{"formula": "Ta at the Rh/TiN coincidence phase boundary with (111) planes facing each other and Ti-terminated TiN", "case": "minimum-energy site, areal solute density 1/1.00 nm⁻², commensurate 16:13 surface cells, θ = 13.9°, ε(TiN) = -0.4%, -0.4%", "xc": "DFT-r2SCAN", "remark": "an idealized interface, with no sites tried inside the TiN", "nearest Rh neighbour distance from the Ta solute [Å]": 2.66, "net atomic charge of the Ta solute (Bader) [e]": 1.59, "Hirshfeld magnetic moment of the tantalum solute [μB]": 0.00, "Voronoi polyhedral volume of the Ta solute atom [Å3]": 13.9}